Task: estimate the r²SCAN+rVV10 with HSE06 band edges result for P63/mmc Ho(10-10) on P63/mmc Al5C3N(0001) (remark: this method failed a lab check: a barrier's change between two metals on one substrate; 4f levels left out).
Answer: Ec − EF at the interface 0.404 eV and EF − Ev at the interface 1.90 eV

Task: estimate the r²SCAN+rVV10 result for P-3m1 Tm2O2S(0001) on P21 Te2O5(10-1).
Answer: ideal work of separation (W_sep) 0.864 J/m², shortest interatomic distance across the interface 2.01 Å and interface dipole -0.627 eV

Task: estimate the r²SCAN+rVV10 result for orthorhombic FeAl3Si2(001) on a rock-salt HoAs(100) substrate, coincidence cell 2.
Answer: ideal work of separation (W_sep) 1.66 J/m², shortest interatomic distance across the interface 2.35 Å and ΔΦ (FeAl3Si2 relative to HoAs) 0.659 eV

Task: estimate the r²SCAN+rVV10 result for the Ca(OH)2/HgI2 vdW heterojunction.
Answer: interlayer adhesion energy 8.83 meV Å⁻², vdW gap width 2.51 Å and interface dipole -0.115 eV

Task: estimate the r²SCAN+rVV10 result for I4/mmm MoSi2(110) on Fm-3m Co2FeSi(111).
Answer: ideal work of separation (W_sep) 4.62 J/m², shortest interatomic distance across the interface 2.23 Å and ΔΦ (MoSi2 relative to Co2FeSi) -0.476 eV

Task: estimate the HSE06 with r²SCAN's spin-orbit shift result for the ZrNBr/HfS2 vdW heterojunction.
Answer: calculated bandgap of HfS2 2.01 eV and calculated bandgap of ZrNBr 2.58 eV

Q: What does r²SCAN give for the Ca–InGaP2(001) interface?
A: The specific interface energy γi is -3.22 J/m².

Q: What does r²SCAN+rVV10 give for Cu2Mg3(AsO4)3 in C2/c?
A: The shear modulus is 50 GPa and the modulus of elasticity is 132 GPa.